DFT results

Calculations on Li and Hf co-doped wurtzite GaN (8.33% and 16.7% of cation sites, respectively) (fully relaxed Ga₃₆Hf₈Li₄N₄₈ supercell, one special quasi-random structure) with HSE06 hybrid DFT (remark: the same calculation in r2SCAN+rVV10 missed its lab check) yield an ordinary component of the high-frequency dielectric tensor, E ⊥ c of 5.30 and an ε_∞,∥ of 5.47.
With PBE0-D3(BJ), we obtain for the gas-phase reaction Si(NMe2)3(OSiH3) → Si(NMe2)2(OSiH3) + NMe2 an interatomic distance from silicon to the nitrogen atom of the leaving ligand in the reactant of 1.712 angstrom, a total WMBO to the leaving ligand of 0.82, a relaxed bond force constant k_relaxed for the bond that dissociates of 431 N/m, a net charge on the dissociating ligand in the undissociated reactant from Bader analysis of -0.78 e and an electronic bond dissociation energy without fragment relaxation of 422 kJ mol⁻¹.